ordered Cd₀.₅Zn₀.₅Te₀.₅Se₀.₅ (space group R3m), holes / r2SCAN + SOC / Seebeck coefficient at 600 K (doping 1e+18 per cm³): 515 μV/K / Seebeck coefficient at 600 K (doping 1e+19 per cm³): 323 μV/K / Seebeck coefficient at 600 K (doping 1e+20 per cm³): 167 μV/K / Seebeck coefficient at 600 K (doping 1e+21 per cm³): 59 μV/K
C₆H₄CdN₄S₂ (space group P2₁/m), electrons / r2SCAN + SOC (remark: The electrons are so heavy that they may hop rather than move in bands, which the calculation assumes) / Seebeck coefficient at 600 K (doping 1e+18 per cm³): -758 μV/K / Seebeck coefficient at 600 K (doping 1e+19 per cm³): -560 μV/K / Seebeck coefficient at 600 K (doping 1e+20 per cm³): -361 μV/K / Seebeck coefficient at 600 K (doping 1e+21 per cm³): -158 μV/K